Compound & Space group & Theory & Result \\
\hline
CaCu2S2 & P-3m1 & DFT (r2SCAN) & m_e* (∥ ab) 0.25 m₀; electron effective mass along [001] 0.21 m₀ \\
SrIn2CrBr6 & P-1 & r²SCAN+U+rVV10 & electron effective mass at 5° from [110] 2.1 m₀; electron effective mass at 8° from [1−10] 3.2 m₀ \\